First-principles data

formula & symmetry & case & theory & remark & substitution energy [eV] \\
\hline
tetragonal Al2Ga5Sb7 & I-4m2 & substitutional Ge on the Sb site (Ge_Sb) (site 4 of 4), 1 in 14 & DFT (r2SCAN) & - & 0.8 \\
Y3Pd8Au & Cm & Cu substituting for Pd (site 4 of 4), 1 in 24 & DFT (PBEsol) & doubtful: the cells may differ in a second way, such as a distortion that only some of them made, so their differences needn't come from the stated change & 0.2 \\
monoclinic ordered In0.5Ga0.5N & Cm & substitutional Ge on the In site (Ge_In) (site 2 of 4), 1 in 8 & hybrid DFT (HSE06) & doubtful: it includes the strain energy of another functional's geometry & 0.7 \\
Ta2Si & I4/mcm & Pt substituting for Ta, 1 in 16 & DFT (r2SCAN) & - & 0.5 \\
orthorhombic MgB4 & Pnma & substitutional Be on the B site (Be_B) (5-fold site), 1 in 32 & DFT (r2SCAN) & doubtful & 1.7 \\
zinc-blende HgSe & F-43m & Bi substituting for Hg, 1 in 16 & PET-OMat-S (machine-learned potential) & - & 0.1 \\
H8CdCuO4Cl4 & P-1 & S substituting for Cl (2-fold site), 1 in 12 & SevenNet-0 (machine-learned potential) & - & 1.8 \\
monoclinic Pt4V & C2/m & substitutional W on the vanadium site (W_V), 1 in 6 & hybrid DFT (HSE06) & - & 0.5 \\
Ag2Cu3In & P3m1 & Ni substituting for Ag (site 3 of 4), 1 in 16 & DFT (r2SCAN) & doubtful & 0.5 \\
Ba2Au3Si & Pmm2 & Zn substituting for Au (next to 2 Si), 1 in 12 & hybrid DFT (HSE06) & - & 0.6 \\
rhombohedral ordered In1.5Ga0.5O3 & R-3 & substitutional Sn on the Ga site (Sn_Ga) (site 1 of 2), 1 in 4 & DFT (PBEsol) & doubtful & 1.2 \\
AlB2-type YB2 & - & substitutional Pd on the Y site (Pd_Y), 1 in 18 & DFT (PBEsol) & doubtful & 1.9 \\
Ti6CoIn2 & P-62m & Pb substituting for In, 1 in 6 & SOGGA11 & - & -0.3 \\
rock-salt ScP & Fm-3m & S substituting for P, 1 in 27 & SevenNet-0 (machine-learned potential) & - & -1.1 \\
Ba2In3Ga4Sn & C222 & Li substituting for Ga (site 2 of 3), 1 in 12 & DFT (r2SCAN) & - & -0.2 \\
monoclinic ZnCaTeO5 & C2/c & substitutional Ga on the Zn site (Ga_Zn), 1 in 4 & hybrid DFT (HSE06) & doubtful: it includes the strain energy of another functional's geometry & 0.4 \\